Simulation summary

| crystal | functional | remark | electronic dielectric constant | static dielectric constant (electronic + ionic) |
|---|---|---|---|---|
| Zr0.61Sr0.39O1.61 glass | r²SCAN+rVV10 | a learned potential made the glass | 3.92 | 19.2 |
| In0.73Al0.13Sn0.08Ga0.06O1.54 glass | r²SCAN+rVV10 | a learned potential made the glass | 4.19 | 14.8 |